First-principles data

1. ReIr4 (I4/m): r²SCAN+SOC computed Eg 0.00 eV
2. Hg5S2Se2Te (I-4m2): PBEsol computed Eg 0.00 eV